## triclinic Mo3Ca2O8 (P-1, #2), 600 K
r²SCAN+U results
lattice heat conductivity: 3.8 W/m-K
lattice thermal conductivity κ_l in the absence of isotopic disorder: 3.9 W/m-K
κ_lat (grain size 100 nm): 3.0 W/m-K
phonon thermal diffusivity: 1.3 mm²/s
isochoric heat capacity per unit volume: 2.87 MJ/(m³ K)
heat-capacity-weighted anharmonic linewidth-to-frequency ratio in percent: 3.5

## rhombohedral GdNaSe2 (R-3m, #166), 600 K
r²SCAN+rVV10 results
lattice heat conductivity: 1.8 W/m-K
lattice thermal conductivity κ_l in the absence of isotopic disorder: 1.8 W/m-K
κ_lat (grain size 100 nm): 1.6 W/m-K
phonon thermal diffusivity: 1.1 mm²/s
isochoric heat capacity per unit volume: 1.60 MJ/(m³ K)
heat-capacity-weighted anharmonic linewidth-to-frequency ratio in percent: 4.8

## monoclinic TaMgLaSrO6 (Pc, #7), 600 K
r2SCAN meta-GGA results
lattice heat conductivity: 2.1 W/m-K
lattice thermal conductivity κ_l in the absence of isotopic disorder: 2.1 W/m-K
κ_lat (grain size 100 nm): 1.7 W/m-K
phonon thermal diffusivity: 0.68 mm²/s
isochoric heat capacity per unit volume: 3.06 MJ/(m³ K)
heat-capacity-weighted anharmonic linewidth-to-frequency ratio in percent: 6.2

## rhombohedral ZnLaAsSe (R-3m, #166), 300 K
r²SCAN+rVV10 results
κ_ph ∥ a: 3.4 W/m-K
lattice thermal conductivity κ_l in the b direction: 3.4 W/m-K
κ_L along c: 0.74 W/m-K

## monoclinic SrCuSe2O6 (C2/c, #15), 600 K
r2SCAN meta-GGA results
κ_ph ∥ a: 1.1 W/m-K
lattice thermal conductivity κ_l in the b direction: 2.0 W/m-K
κ_L along c: 1.6 W/m-K

## Ba2ScIrO6 (Fm-3m), at 600 K
r2SCAN meta-GGA results
lattice heat conductivity: 4.2 W/m-K
lattice thermal conductivity κ_l in the absence of isotopic disorder: 4.3 W/m-K
κ_lat (grain size 100 nm): 3.2 W/m-K
phonon thermal diffusivity: 1.5 mm²/s
isochoric heat capacity per unit volume: 2.90 MJ/(m³ K)
heat-capacity-weighted anharmonic linewidth-to-frequency ratio in percent: 4.1

## monoclinic InZnAgSe3 (Cm, #8), 300 K
r²SCAN+rVV10 results
lattice heat conductivity: 1.4 W/m-K
lattice thermal conductivity κ_l in the absence of isotopic disorder: 1.4 W/m-K
κ_lat (grain size 100 nm): 1.0 W/m-K
phonon thermal diffusivity: 0.91 mm²/s
isochoric heat capacity per unit volume: 1.54 MJ/(m³ K)
heat-capacity-weighted anharmonic linewidth-to-frequency ratio in percent: 4.6

## rhombohedral AlFeF6 (R-3, #148), 300 K
r²SCAN+U results
lattice heat conductivity: 8.9 W/m-K
lattice thermal conductivity κ_l in the absence of isotopic disorder: 8.9 W/m-K
κ_lat (grain size 100 nm): 6.9 W/m-K
phonon thermal diffusivity: 3.2 mm²/s
isochoric heat capacity per unit volume: 2.80 MJ/(m³ K)
heat-capacity-weighted anharmonic linewidth-to-frequency ratio in percent: 1.8

## monoclinic AuFrSiS3 (C2/m, #12), 300 K
r²SCAN+rVV10 results
κ_ph ∥ a: 0.64 W/m-K
lattice thermal conductivity κ_l in the b direction: 0.68 W/m-K
κ_L along c: 1.0 W/m-K

## tetragonal ordered BeTe0.6Se0.4 (I-4m2, #119), 600 K
r2SCAN meta-GGA results
κ_ph ∥ a: 19 W/m-K
lattice thermal conductivity κ_l in the b direction: 19 W/m-K
κ_L along c: 10 W/m-K

## monoclinic ZnGeN2 (P2_1/c, #14), 300 K
r2SCAN meta-GGA results
lattice heat conductivity: 38 W/m-K
lattice thermal conductivity κ_l in the absence of isotopic disorder: 40 W/m-K
κ_lat (grain size 100 nm): 11 W/m-K
phonon thermal diffusivity: 15 mm²/s
isochoric heat capacity per unit volume: 2.48 MJ/(m³ K)
heat-capacity-weighted anharmonic linewidth-to-frequency ratio in percent: 0.84

## CrB-type MnB, 600 K
r2SCAN meta-GGA results
remark: metallic, and in good metals electrons carry most of the heat; by PBEsol, their part is 39 W/(m K) at 300 K; the lattice part leaves out scattering by electrons, so may be too high
lattice heat conductivity: 32 W/m-K
lattice thermal conductivity κ_l in the absence of isotopic disorder: 33 W/m-K
κ_lat (grain size 100 nm): 21 W/m-K
phonon thermal diffusivity: 7.2 mm²/s
isochoric heat capacity per unit volume: 4.49 MJ/(m³ K)
heat-capacity-weighted anharmonic linewidth-to-frequency ratio in percent: 1.3

## orthorhombic MnNa5O4 (Pmn2_1, #31), 300 K
r²SCAN+U results
lattice heat conductivity: 2.1 W/m-K
lattice thermal conductivity κ_l in the absence of isotopic disorder: 2.1 W/m-K
κ_lat (grain size 100 nm): 1.7 W/m-K
phonon thermal diffusivity: 0.79 mm²/s
isochoric heat capacity per unit volume: 2.64 MJ/(m³ K)
heat-capacity-weighted anharmonic linewidth-to-frequency ratio in percent: 4.8

## triclinic ZrCaGeO5 (P-1, #2), 600 K
r2SCAN meta-GGA results
lattice heat conductivity: 1.9 W/m-K
lattice thermal conductivity κ_l in the absence of isotopic disorder: 1.9 W/m-K
κ_lat (grain size 100 nm): 1.8 W/m-K
phonon thermal diffusivity: 0.65 mm²/s
isochoric heat capacity per unit volume: 2.87 MJ/(m³ K)
heat-capacity-weighted anharmonic linewidth-to-frequency ratio in percent: 7.6

## triclinic V2AgO6 (P-1, #2), 600 K
r2SCAN meta-GGA results
lattice heat conductivity: 3.0 W/m-K
lattice thermal conductivity κ_l in the absence of isotopic disorder: 3.0 W/m-K
κ_lat (grain size 100 nm): 2.7 W/m-K
phonon thermal diffusivity: 0.92 mm²/s
isochoric heat capacity per unit volume: 3.27 MJ/(m³ K)
heat-capacity-weighted anharmonic linewidth-to-frequency ratio in percent: 5.2

## orthorhombic BeHgS2 (Pna2_1, #33), 300 K
r2SCAN meta-GGA results
lattice heat conductivity: 1.8 W/m-K
lattice thermal conductivity κ_l in the absence of isotopic disorder: 1.8 W/m-K
κ_lat (grain size 100 nm): 1.3 W/m-K
phonon thermal diffusivity: 1.0 mm²/s
isochoric heat capacity per unit volume: 1.82 MJ/(m³ K)
heat-capacity-weighted anharmonic linewidth-to-frequency ratio in percent: 2.7

## rhombohedral HfLa2SrO6 (R3, #146), 300 K
r2SCAN meta-GGA results
lattice heat conductivity: 4.5 W/m-K
lattice thermal conductivity κ_l in the absence of isotopic disorder: 4.5 W/m-K
κ_lat (grain size 100 nm): 2.8 W/m-K
phonon thermal diffusivity: 2.1 mm²/s
isochoric heat capacity per unit volume: 2.19 MJ/(m³ K)
heat-capacity-weighted anharmonic linewidth-to-frequency ratio in percent: 3.0

## orthorhombic Ag3Er2CsTe5 (Cmcm, #63), 300 K
r²SCAN+rVV10 results
κ_ph ∥ a: 0.92 W/m-K
lattice thermal conductivity κ_l in the b direction: 0.56 W/m-K
κ_L along c: 0.68 W/m-K

## rhombohedral Co3NiO8 (R-3m, #166), 600 K
r²SCAN+U+rVV10 results
κ_ph ∥ a: 87 W/m-K
lattice thermal conductivity κ_l in the b direction: 87 W/m-K
κ_L along c: 2.9 W/m-K

## tetragonal Sc2SrBa2O6 (I4/mmm, #139), 300 K
r2SCAN meta-GGA results
lattice heat conductivity: 4.0 W/m-K
lattice thermal conductivity κ_l in the absence of isotopic disorder: 4.1 W/m-K
κ_lat (grain size 100 nm): 3.2 W/m-K
phonon thermal diffusivity: 1.9 mm²/s
isochoric heat capacity per unit volume: 2.18 MJ/(m³ K)
heat-capacity-weighted anharmonic linewidth-to-frequency ratio in percent: 2.5

## orthorhombic Ca2SrS3 (Immm, #71), 300 K
r2SCAN meta-GGA results
κ_ph ∥ a: 10 W/m-K
lattice thermal conductivity κ_l in the b direction: 10 W/m-K
κ_L along c: 7.8 W/m-K

## cubic Sm3RbF10 (Fm-3m, #225), 300 K
r2SCAN meta-GGA results
lattice heat conductivity: 2.9 W/m-K
lattice thermal conductivity κ_l in the absence of isotopic disorder: 2.9 W/m-K
κ_lat (grain size 100 nm): 2.1 W/m-K
phonon thermal diffusivity: 1.2 mm²/s
isochoric heat capacity per unit volume: 2.45 MJ/(m³ K)
heat-capacity-weighted anharmonic linewidth-to-frequency ratio in percent: 3.3

## SnGeVO6 (P42nm), at 600 K
r²SCAN+U results
lattice heat conductivity: 7.5 W/m-K
lattice thermal conductivity κ_l in the absence of isotopic disorder: 7.6 W/m-K
κ_lat (grain size 100 nm): 5.7 W/m-K
phonon thermal diffusivity: 2.1 mm²/s
isochoric heat capacity per unit volume: 3.63 MJ/(m³ K)
heat-capacity-weighted anharmonic linewidth-to-frequency ratio in percent: 3.1

## monoclinic ordered SnSe1.5S0.5 (Pm, #6), 600 K
r²SCAN+rVV10 results
lattice heat conductivity: 3.2 W/m-K
lattice thermal conductivity κ_l in the absence of isotopic disorder: 3.2 W/m-K
κ_lat (grain size 100 nm): 2.4 W/m-K
phonon thermal diffusivity: 2.0 mm²/s
isochoric heat capacity per unit volume: 1.60 MJ/(m³ K)
heat-capacity-weighted anharmonic linewidth-to-frequency ratio in percent: 4.0